Q: What does PBEsol + Kubo-Greenwood give for randomly placed S atoms on N sites in ZrN (Fm-3m) (12.0 per 100 lattice sites, or 24% of the N sites, atoms at rest, averaged over directions)?
A: The residual (zero-temperature) resistivity is 46.7 μΩ cm and the concentration-normalised residual resistivity of the defects is 3.9 μΩ cm per % of sites.

Task: estimate the PBE0-D3(BJ)//ωB97X-D3(BJ) result for the electron-induced dipolar dissociation of gaseous TeCl(NiPr<sub>2</sub>) into Cl⁻ and Te(NiPr<sub>2</sub>)⁺ (remark: not checked against measurements; a ground state's spin is unsure).
Answer: E<sub>th</sub> (thermochemical, 0 K) 6.33 eV

Task: estimate the RPBE//rev-vdW-DF2 result for SiCl<sub>2</sub>I adsorbed on the (010) surface of ScSi with mixed Sc/Si termination (lattice parameters c < a < b) (remark: the same calculation in rev-vdW-DF2 missed its lab check).
Answer: formation energy referenced to gas-phase HCl, SiH<sub>4</sub>, HI and H<sub>2</sub> -3.73 eV

Task: estimate the r2SCAN+rVV10 result for the reaction O-SiH(OH)2* + H2O → O-Si(OH)3* + H2 (co-reactant's ligand exchange; following O-H* + SiH(NMe2)3 → O-SiH(NMe2)2* + HNMe2 and then O-SiH(NMe2)2* + H2O → O-SiH(NMe2)(OH)* + HNMe2 and then O-SiH(NMe2)(OH)* + H2O → O-SiH(OH)2* + HNMe2; the grafted Si is bonded to one O of the surface) on (101) face of α-cristobalite (SiO<sub>2</sub>) bearing 4.9 single silanols (≡Si–OH) per square nanometre (1.63 nm² surface cell).
Answer: TS bond length of the new Si-O bond 1.75 Å, TS bond length of the new H-O bond 1.35 Å, H–H separation in the transition state (bond formed in the reaction) 1.04 Å, interatomic O-H distance at the TS for the shorter of two bonds that break 1.08 Å, transition-state O-H bond length, longer of the two bonds broken 1.18 Å and TS bond length of the scissile Si-H bond 1.83 Å

Q: What does ωB97M-V//ωB97X-D3(BJ) give for the reactant complex of the gas-phase oxidative addition Ru(tmm)(CO)2 + Cl2 → Ru(tmm)Cl2(CO)2 (singlet; tmm: trimethylenemethane) (remark: not checked against measurements)?
A: The enthalpy at 298 K with respect to the infinitely separated reactants is -67.4 kJ mol⁻¹.

Task: estimate the PBEsol result for the band of the C-C stretch of CH3 bonded to C (mixed with the N-C stretch of CH3 bonded to N; N-C stretch of CH2 bonded to C and N; the 2nd highest in wavenumber of 3 such; one mode per cell) at the reacting site after the step Si-H* + Hf(NEtMe)4 → Si-Hf(NEtMe)3* + HNEtMe on H-saturated Si(100)-2×1 (two H per dimer, one on each Si) (1.2 nm² supercell) (remark: the product may have lower forms).
Answer: mean length of the bonds involved in the stretch 1.521 Å

Q: What does ωB97M-V/SMD//B3LYP-D4 give for the aqueous cleavage of the Si-O bond of Si(OH)3-OAs(OH)2 (a cluster model of arsenic-doped oxide) by HF with H3PO4 (reactants plus 3 explicit H2O, preformed etchant complex conc. 1 M, associative mechanism) (remark: this method missed its lab check)?
A: The free energy of activation ΔG<sub>act</sub> (25 °C, max. rise from reactants or any prior minimum) is 52.3 kJ mol⁻¹ and the per-bond log10 TST rate (rate in s⁻¹) for 1 M preassociated etchant at T = 25 °C is 3.6.

Task: estimate the HSE06 result for the Nb<sub>Hf</sub>-La<sub>Hf</sub> complex in monoclinic hafnium dioxide (#14) (charge +1, spin 1/2, about C1 symmetry, nucleus: Hf with 7 O at 2.00 to 2.42 Å, 2.2 Å from the atom with the most spin) (remark: the isotropic part lacks core polarization).
Answer: ¹⁷⁷Hf principal hyperfine coupling constant (smallest in magnitude) -22.9 MHz, ¹⁷⁷Hf principal hyperfine coupling constant (middle by magnitude) -24.9 MHz and ¹⁷⁷Hf principal hyperfine coupling constant (largest in magnitude) -26.9 MHz

Task: estimate the ωB97M-V/C-PCM//B3LYP-D4 result for the solution-phase Si-Si bond oxidation of SiH<sub>2</sub>F-SiH<sub>3</sub> (Si cluster model, oxidizer: H<sub>2</sub>SO<sub>5</sub>, solvent: water) (multi-step oxidation pathway, 3 extra explicit waters, 1 mol L⁻¹ pre-associated etchant) (remark: this method missed its lab check).
Answer: G(reactant complex) − G(separated reactants) at 25 °C 30.4 kJ mol⁻¹, Gibbs free energy difference ΔG at 25 °C of transition state 1 (Si-O formation accompanied by H transfer) with respect to the sum of the isolated reactants 97.7 kJ mol⁻¹, Gibbs free energy of the intermediate (adduct) relative to the separated reactants at 25 °C 83.0 kJ mol⁻¹, G<sub>rel</sub> of TS2 (Si–O formation, Si–Si and O–O scission, 2 × H transfer, 25 °C, zero at isolated reactants) 103.6 kJ mol⁻¹ and ΔG<sub>PC</sub> relative to isolated reactants (T = 25 °C) -514.0 kJ mol⁻¹

Q: What does ωB97X-D3(BJ) give for gaseous PMe2(NEtMe)⁺ (doublet, cation of: (ethylmethylamino)dimethylphosphine)?
A: The P–C interatomic distance (central atom to ligand) is 1.801 Å, the P–N distance is 1.646 Å, the carbon–phosphorus–carbon angle is 109 °, the minimum bond angle θ(C–P–N) is 109 ° and the largest ∠C–P–N is 110 °.

Task: estimate the r2SCAN on HSE06 geometries result for the Ti<sub>Hf</sub>-F<sub>O</sub> complex in HZO (HfZrO<sub>4</sub>) (#7) (polar orthorhombic phase, Hf and Zr in alternate (001) planes, charge 0, spin 1/2, on the O site with 2 Hf and 1 Zr at a mean 2.11 Å, about C1 symmetry, nucleus: Hf with 7 O at 2.02 to 2.29 Å, 3.72 Å from the atom with the most spin) (remark: hardly checked against measurements for such a metal; the isotropic part lacks core polarization).
Answer: A<sub>iso</sub>(¹⁷⁷Hf) -1.26 MHz and axial part (A∥ − A<sub>iso</sub>)/2 of the ¹⁷⁷Hf hyperfine tensor -0.11 MHz

Task: estimate the HSE06 result for the V<sub>In</sub>-Se<sub>P</sub> complex in indium(III) phosphide (InP) (charge -1, spin 1/2, about Cs symmetry, nucleus: In with 4 P at 2.54 to 2.57 Å, 2.55 Å from the atom with the most spin, mean of 2 alike) (remark: the isotropic part lacks core polarization).
Answer: ¹¹⁵In hyperfine A-tensor eigenvalue with the smallest absolute value -96.8 MHz, ¹¹⁵In A-tensor principal component (middle in magnitude) -102 MHz and largest-magnitude principal value of the ¹¹⁵In hyperfine tensor -107 MHz

Task: estimate the PBEsol on r2SCAN geometries result for Re on Ti's site in TiSi2 (Fddd) (remark: not checked against measurements).
Answer: solution energy of Re relative to bulk Re and bulk Ti 0.46 eV

Task: estimate the LAK on r2SCAN geometries result for an O atom (neighbours Zn at 1.91 Å (which has 4 O), Zn at 1.93 Å (4 O), Zn at 1.96 Å (3 O), Zn at 2.01 Å (4 O); 5.97 Å from the defect) at an O vacancy holding one H (charge 0; as H on metal; the missing O was bonded to 4 Zn; nearest metals Zn at 1.9 Å, Zn at 2.1 Å, Zn at 2.1 Å, Zn at 2.7 Å and Zn at 3.3 Å) in a-InZnO (In:Zn = 1:3) (remark: a learned potential made the glass; the structure isn't a minimum in HSE06; it may ionize in a larger cell; this form is never the stable one in HSE06).
Answer: s contribution to the local spin moment in the PAW sphere 0.004 electrons and p-orbital spin population in the atom's PAW sphere 0.033 electrons

Q: What does r2SCAN give for an O atom (bonded to 2 In and 2 Zn; to 1 In and 2 Zn without the defect; 3.58 Å from the defect) at interstitial H (charge -1; as H on metal; nearest metals In at 1.9 Å, In at 1.9 Å, In at 3.2 Å, In at 3.2 Å and In at 3.5 Å) in a-InZnO (In:Zn = 5:1) (remark: such values missed their lab check; a learned potential made the glass; usually not the lowest form at this charge; includes a lasting rearrangement of the glass; the sign means little, as η is near 1)?
A: The nuclear quadrupole coupling constant C_Q of ¹⁷O is 3.00 MHz and the asymmetry parameter η of the electric field gradient tensor is 0.99.

Task: estimate the r2SCAN with HSE06 band edges result for the point defect Gd<sub>Al</sub> in luzonite AlGa<sub>3</sub>As<sub>4</sub> (#215) (atomically ordered alloy).
Answer: only stable charge state q 0.00 e

Task: estimate the r2SCAN with semicore states result for an O atom (bonded to 1 In and 2 Ga at 1.89 to 2.10 Å) in a-InGaO (In:Ga = 1:5) (quenched structure 4, no defects) (remark: such values missed their lab check; a learned potential made the glass).
Answer: nuclear quadrupole coupling constant C_Q of ¹⁷O 6.13 MHz

Q: What does transition-state theory on HSE06-D3(BJ)//r2SCAN+rVV10 give for the reaction CH3* + H* → CH4(g) (recombinative desorption) at the two atoms of one dimer (Ge-CH3 and Sn-H) on otherwise bare Ge(001)-(2×1) (surface cell area 2.56 nm²) (remark: r2SCAN+rVV10 missed its lab check on barriers; the surface rearranged as it relaxed)?
A: The log10(k/s⁻¹) at 300 °C is -2.5, the log10(k/s⁻¹) at 400 °C is -0.1 and the log10(k/s⁻¹) at 500 °C is 1.7.

Q: What does r2SCAN give for an O atom (bonded to 3 In and 1 Ga; 2.99 Å from the defect) at interstitial H (charge -1; as a hydroxyl; nearest metals In at 2.6 Å, Zn at 2.6 Å, In at 2.7 Å, Ga at 2.8 Å and Ga at 3.0 Å) in amorphous InGaZnO_x (In/Ga/Zn molar ratio 3/2/1) (remark: not checked against measurements; a learned potential made the glass; it may ionize in a larger cell; metals trap two of the electrons, and in HSE06 such forms are almost never as stable as charge +1; without the cell's charged background, about 0.2 eV higher per unit of positive charge; with the core hole its sign may differ)?
A: The ΔE<sub>B</sub>(O 1s, initial state) with respect to the pristine-film O average is -0.20 eV and the initial-state O 1s core-level binding energy shift relative to the same atom in the defect-free structure is -0.12 eV.

Task: estimate the ωB97X-D3(BJ) result for the transition state of the gas-phase addition MoO2Br2 + SiCl(CH3)3 → MoO(Si(CH3)3(O))Br2Cl (singlet path).
Answer: imaginary frequency ν‡ (absolute value) 191 1/cm and Hirshfeld partial charge summed over the first reactant's atoms -0.07 e

Task: estimate the DD-PBE0 on HSE06 geometries result for the F<sub>i</sub>-S<sub>C</sub> complex in 4H-silicon carbide (4H polytype, charge 0, spin 1/2, on the hexagonal site of C, about Cs symmetry, nucleus: Si with 4 C at 1.87 to 1.89 Å, 3.12 Å from the atom with the most spin, mean of 2 alike) (remark: probably depends on the cell's size; a mean over unlike nuclei or directions; rough, as it's sensitive to the k-mesh; the isotropic part lacks core polarization).
Answer: ²⁹Si Fermi contact term -22.5 MHz and axial component b of the ²⁹Si hyperfine tensor (A∥ = a + 2b) -1.40 MHz

Q: What does HSE06 give for the point defect Rh<sub>Al</sub> in corundum (aluminium oxide) (charge -1, spin 1/2, about C1 symmetry, nucleus: O with 3 Al at 1.82 to 1.99 Å and 1 Rh at 2.07 Å, 2.07 Å from the atom with the most spin)?
A: The ¹⁷O principal hyperfine coupling constant (smallest in magnitude) is -12.0 MHz, the intermediate-magnitude principal value of the ¹⁷O hyperfine tensor is -12.0 MHz, the ¹⁷O principal hyperfine coupling constant (largest in magnitude) is -19.6 MHz and the core-polarization contribution to the ¹⁷O isotropic hyperfine coupling constant is 1.10 MHz.

Q: What does r2SCAN+rVV10 give for the band of the rock of CH2 bonded to two C (mixed with the rock of CH3 bonded to C; the higher in wavenumber of 2 such; one mode per cell) at the reacting site after the step Ru(EtCp)2 → C14H17Ru* + H* (Ru(EtCp)2 dissociates at a C-H bond of an ethyl's CH3) on adsorbate-free Ir(111) (1.0 nm² supercell) (remark: the product may have lower forms)?
A: The relative contribution of the named vibration to the band is 51 %.

Q: What does HSE06 give for interstitial H near the HfO<sub>2</sub>–InAs(001) interface (In-terminated InAs) (1.3 Å into the InAs from interface 1, the upper cation-terminated (001) face of InAs against HfO2, bonded to 1 O at charge +1, bonded to 1 O at charge -1) (remark: one site in one model; one charge is only metastable; the H stays a proton, with its electrons on the stack's own atoms; its depth differs with its charge; this method missed its lab check; includes rebonding)?
A: The mass-weighted structural difference between the equilibrium geometries in charge states +1 and -1 is 23.9 amu^½ Å.

Q: What does ωB97M-V/C-PCM//B3LYP-D4 give for the aqueous etch step in which H2O cleaves the Ge-Ge bond of Ge(GeH<sub>3</sub>)<sub>2</sub>(OH)-GeH<sub>3</sub> (cluster model of Ge) with assistance from H<sub>3</sub>PO<sub>4</sub> (3 additional explicit water molecules, 1 M etchant, direct pathway without an adduct, not the lowest path found) (remark: this method missed its lab check; ωB97M-V's barriers for Ge and SiGe are far above those from measured etch rates)?
A: The free energy of activation ΔG<sub>act</sub> (25 °C, max. rise from reactants or any prior minimum) is 167.2 kJ mol⁻¹.

Q: What does r2SCAN give for a Ga atom (bonded to 4 O; 3.54 Å from the defect) at an O vacancy (charge +2; the missing O was bonded to 2 In and 1 Zn; nearest metals In at 2.2 Å, In at 2.3 Å, Zn at 2.5 Å, Zn at 2.9 Å and Ga at 3.5 Å) in amorphous In-Ga-Zn oxide (In:Ga:Zn = 2:1:2) (remark: not checked against measurements; a learned potential made the glass; without the cell's charged background, about 0.2 eV higher per unit of positive charge; with the core hole its sign may differ)?
A: The ΔE<sub>B</sub>(Ga 1s, initial state) with respect to the pristine-film Ga average is 0.40 eV and the initial-state Ga 1s core-level binding energy shift relative to the same atom in the defect-free structure is 0.21 eV.

Q: What does PBEsol give for the band of the antisymmetric Al-N stretch of NH bonded to three Al (one mode per cell) at the reacting site after the step O-H* + HfCl4 → O-HfCl3* + HCl on AlN(10-10) with OH and H coadsorbed one per site on all first-layer Al and N atoms respectively (0.9 nm² supercell) (remark: not checked against measurements; the product may have lower forms)?
A: The integrated IR absorption intensity per cell, polarised along the surface normal is 1.2 km/mol.

Q: What does G0W0@ωB97X-D3(BJ)//ωB97X-D3(BJ) give for gaseous AlH2(OtBu) (name: (tert-butoxo)dihydridoaluminium) (remark: not checked against measurements)?
A: The binding energy of occupied level 8 counted down from the HOMO, degenerate levels counted once is 14.3 eV, the binding energy of occupied level 9 counted down from the HOMO, degenerate levels counted once is 15.6 eV, the binding energy of occupied level 10 counted down from the HOMO, degenerate levels counted once is 16.2 eV, the binding energy of occupied level 11 counted down from the HOMO, degenerate levels counted once is 18.8 eV, the binding energy of occupied level 12 counted down from the HOMO, degenerate levels counted once is 22.6 eV and the binding energy of occupied level 13 counted down from the HOMO, degenerate levels counted once is 24.9 eV.

Q: What does RPBE give for off-center substitutional C at the Al site in NiAl<sub>3</sub> (#62) (8d Wyckoff site of Al) (remark: not checked against measurements)?
A: The ΔE<sub>f</sub> relative to the most stable C site (Al-rich limit set by E<sub>f</sub> = 0 for a native defect) is 1.79 eV, the ΔE<sub>f</sub> relative to the most stable C site (Ni-rich limit set by E<sub>f</sub> = 0 for a native defect) is 0.79 eV and the formation energy above that of the most favorable C site, for chemical potentials at the middle of their allowed range is 1.08 eV.

Q: What does TASK give for O interstitial near the o-Hf<sub>0.5</sub>Zr<sub>0.5</sub>O<sub>2</sub>(100)/a-SiO<sub>2</sub> interface (in a-SiO<sub>2</sub>, 1.2 Å from interface 1, nearest neighbours 1 O + 1 Si (q = +2) and 1 Hf + 1 Si (q = -2)) (remark: one site in one model; not converged with the cell's size; the same calculation in HSE06 missed its lab check)?
A: The trap level E<sub>t</sub>(0/-2) referenced to E<sub>V</sub> of orthorhombic Hf<sub>0.5</sub>Zr<sub>0.5</sub>O<sub>2</sub> is 1.79 eV.

Q: What does HISS give for near-interfacial V_O defect containing 2 added H atoms, m-HfO<sub>2</sub>(001) on a-SiO<sub>2</sub> (0.7 Å from interface 1 in m-HfO<sub>2</sub>) (remark: one site in one model; not checked against measurements)?
A: The passivation reaction energy (negative if exothermic) exchanging atoms with H2 molecules (Fermi level at mid-gap of monoclinic HfO2) is -0.65 eV.

Task: estimate the PBEsol on rescaled r2SCAN geometries result for a free-standing 0.21 nm thick (100) film of Mo2N (I41/amd) (1 atomic layer).
Answer: density of states at the Fermi level 0.992 states/(eV atom)